crystal; space group; theory; remark; ΔH_mix relative to Co₈Ni₃ (C2/m) and Co₈Pt₃ (C2/m) [meV atom⁻¹]
Co₈Ni₂Pt; C2/m; SOGGA; doubtful: it includes the strain energy of another functional's geometry; 7.561